compound  symmetry  system  theory  remark  result
RuLiZn₂ intermetallic  P4/mmm, #123  -  LDA  -  N(E) within ~0.2 eV of EF 0.408 states/eV per atom
Cd2SnPbPAs3  P1  -  HSE06  without LO-TO splitting  highest Γ-point phonon frequency 317 1/cm
NiHgF₆ (nickel mercury fluoride)  R-3, #148  -  PBEsol  doubtful: two programs disagree under PBEsol  reciprocal of the direction-averaged inverse hole effective mass 4.095 m_e
KNaTl2I4  P2/m  -  MACE-MPA-0 (machine-learned potential)  -  lowest optical-branch frequency at the BZ center (negative for an imaginary mode) 22.36 1/cm
PtAl₇ intermetallic  P2/m, #10  -  HSE06  without LO-TO splitting  highest Γ-point phonon frequency 360 1/cm
NiAu₂CuSn₂ intermetallic  Immm, #71  +1.5% uniaxial strain along [001]  PET-OMat-S (machine-learned potential)  without LO-TO splitting  highest Γ-point phonon frequency 177 1/cm
ordered Mg₀.₅Cd₀.₅S  P-4m2, #115  -  r2SCAN  -  V/N 24 Å³/atom
BaAs₂Bi  C2/m, #12  -  r2SCAN  without LO-TO splitting  highest Γ-point phonon frequency 230 1/cm
HgInSbSe  R3m, #160  -  PBEsol  without LO-TO splitting  highest Γ-point phonon frequency 188 1/cm
ordered Ga₀.₈Al₀.₂P  R3m, #160  -  PBEsol  -  bulk elastic modulus 85 GPa
MgCdTeS  Cm, #8  -  r²SCAN0  -  theoretical bandgap energy 3.1 eV
W₂RuNi intermetallic  Pmm2, #25  -  r2SCAN  -  length of lattice vector a 2.753 Å; b 4.336 Å; cell parameter along the c axis 4.680 Å; theoretical density 15.68 g/cc; average distance from each atom to its closest neighbor 2.654 Å; shortest W–X distance (X in the first shell) 2.646 Å
Sn₃PbS₃Se  Pmmm, #47  -  r2SCAN  -  average distance between Sn and its 6 nearest neighbours 2.941 Å
Pd2Al3Sn  Pn-3m  -  PET-OMAD-S (machine-learned potential)  -  bulk elastic modulus 105 GPa
TiRh2Ge2  Fmmm  -  PBEsol  -  V/N 16 Å³/atom
Li₃AgBr₄ (lithium silver bromide)  I-42m, #121  -  r2SCAN  -  static relative permittivity 5